Relaxed structures from a DFT study of Os on Sn's site in SnO2 (P42/mnm)

They can include metastable forms and reference structures, such as a clean host or a free molecule. Learned potentials proposed many of the starting structures, and made any amorphous part.

A periodic cell (O80OsSn39, net moment 2 μB), relaxed in HSE06:
120
Lattice="9.5191 -4.7596 -6.4013 -4.7596 -9.5191 6.4013 -9.5191 4.7596 -6.4013" pbc="T T T"
O 0.896 -0.897 -11.232
O 1.444 -3.29 -9.606
O -1.46 -1.459 -9.594
Sn 0 0 -9.603
O -3.286 1.449 -9.604
O -3.84 -5.69 -7.999
O -0.932 -3.846 -7.999
O 3.835 -3.838 -8.005
Sn -2.388 -2.38 -8
Sn 2.375 -2.382 -8.002
O -3.846 -0.919 -7.999
O 0.921 -0.923 -8
O -5.688 0.934 -8.007
O -3.35 -8.112 -6.402
O -1.479 -6.246 -6.402
O 3.303 -6.218 -6.402
Sn -4.763 -4.762 -6.402
Sn -0.011 -4.769 -6.402
Sn 4.759 -4.756 -6.402
O -3.307 -3.305 -6.402
O 1.452 -3.307 -6.402
O 6.214 -3.3 -6.402
O -6.223 -1.453 -6.402
O -1.462 -1.46 -6.402
Sn -4.77 0.014 -6.402
Sn 0 0 -6.402
O -8.058 1.454 -6.402
O -3.301 1.463 -6.402
O -5.655 -8.623 -4.83
O -0.928 -8.605 -4.803
O 3.844 -8.595 -4.804
Sn -7.121 -7.157 -4.808
Sn -2.393 -7.157 -4.799
Sn 2.38 -7.14 -4.802
Sn 7.154 -7.122 -4.799
O -3.84 -5.691 -4.805
O 0.917 -5.684 -4.804
O 5.688 -5.674 -4.803
O -5.678 -3.837 -4.799
O -0.932 -3.846 -4.806
O 3.835 -3.838 -4.8
Sn -7.139 -2.38 -4.801
Sn -2.388 -2.38 -4.805
Sn 2.375 -2.382 -4.803
O -8.6 -0.923 -4.799
O -3.846 -0.919 -4.806
O 0.921 -0.923 -4.805
O -5.688 0.933 -4.798
Sn -7.157 2.397 -4.808
O -1.472 -10.969 -3.203
Sn 0.002 -9.524 -3.199
Sn 4.766 -9.52 -3.203
O -3.298 -8.06 -3.193
O 1.459 -8.063 -3.203
O 6.22 -8.059 -3.205
O -6.202 -6.229 -3.204
O -1.459 -6.221 -3.205
O 3.301 -6.216 -3.203
Sn -9.518 -4.765 -3.205
Sn -4.753 -4.76 -3.2
Sn -0.006 -4.759 -3.203
Sn 4.759 -4.755 -3.199
O -8.06 -3.304 -3.2
O -3.3 -3.299 -3.198
O 1.444 -3.29 -3.199
O -10.978 -1.461 -3.198
O -6.218 -1.456 -3.2
O -1.46 -1.459 -3.211
Sn -9.525 0 -3.2
Sn -4.761 0.005 -3.205
Sn 0.001 0 -3.202
O -3.287 1.449 -3.2
Sn 2.398 -11.917 -1.595
O 0.929 -10.453 -1.605
O -5.679 -8.597 -1.599
O -0.913 -8.601 -1.597
O 3.842 -8.597 -1.604
Sn -7.133 -7.138 -1.601
Sn -2.371 -7.14 -1.599
Sn 2.38 -7.14 -1.602
O -8.594 -5.681 -1.604
O -3.826 -5.673 -1.597
O 0.919 -5.682 -1.604
O -10.447 -3.846 -1.6
O -5.675 -3.836 -1.599
O -0.919 -3.829 -1.598
Sn -11.912 -2.398 -1.605
Sn -7.139 -2.38 -1.601
Sn -2.366 -2.362 -1.605
Sn 2.362 -2.362 -1.595
O -8.603 -0.924 -1.599
O -3.831 -0.914 -1.6
O 0.896 -0.897 -1.573
O -1.457 -10.983 -0.001
O 3.3 -10.974 -0.001
Sn 0.012 -9.534 -0.001
O -3.297 -8.06 -0.001
O 1.464 -8.066 -0.001
O -10.973 -6.219 -0.001
O -6.211 -6.213 -0.001
O -1.452 -6.215 -0.001
Sn -9.517 -4.763 -0.001
Sn -4.748 -4.751 -0.001
Sn 0.004 -4.758 -0.001
O -8.062 -3.302 -0.001
O -3.28 -3.274 -0.001
O -1.409 -1.408 -0.001
Os 0 0 -0.001
O 0.929 -10.453 1.604
O -5.679 -8.597 1.597
O -0.913 -8.601 1.595
Sn -7.133 -7.138 1.599
Sn -2.371 -7.14 1.597
O -8.594 -5.681 1.602
O -3.826 -5.673 1.595
O -0.919 -3.829 1.596
O -1.472 -10.969 3.201
O -3.298 -8.06 3.191
O -6.202 -6.229 3.202
O -5.655 -8.623 4.828
